Calculated properties

Crystal	Symmetry	System	Theory	Result
Nb6Mo5Ru	Immm	-	DFT (r2SCAN)	calculated density 9.53 g/cc; energy relative to competing phases -7 meV atom⁻¹; atomisation energy per atom 6.28 eV per atom; electronic density of states at the Fermi level N(E_F) 0.55 per eV per atom
monoclinic Al2GaN3	Cm	-	DFT (r2SCAN)	calculated density 4.27 g/cc; energy relative to competing phases 6 meV atom⁻¹; atomisation energy per atom 5.36 eV per atom
triclinic MoZr15O32	P1	-	DFT (r2SCAN)	calculated density 5.83 g/cc; energy relative to competing phases 16 meV atom⁻¹; atomisation energy per atom 7.41 eV per atom
orthorhombic MoYON	Pnma	no spin	DFT (r2SCAN)	calculated density 7.36 g/cc; atomisation energy per atom 6.25 eV per atom; electronic density of states at the Fermi level N(E_F) 0.129 per eV per atom
Sr2SeBr2	P-3m1	-	r2SCAN+rVV10	calculated density 4.08 g/cc; energy relative to competing phases 38 meV atom⁻¹; atomisation energy per atom 4.28 eV per atom
Er2Fe3Si5	P4/mnc	-	DFT (r2SCAN)	calculated density 7.45 g/cc; energy relative to competing phases -7 meV atom⁻¹; electronic density of states at the Fermi level N(E_F) 0.31 per eV per atom
rhombohedral Zr6ON	R32	-	DFT (PBEsol)	calculated density 6.82 g/cc; energy relative to competing phases 6 meV atom⁻¹; electronic density of states at the Fermi level N(E_F) 0.79 per eV per atom
Mn13Ge2	P-1	-	DFT (r2SCAN)	calculated density 6.43 g/cc; energy relative to competing phases 51 meV atom⁻¹; atomisation energy per atom 3.35 eV per atom; electronic density of states at the Fermi level N(E_F) 0.52 per eV per atom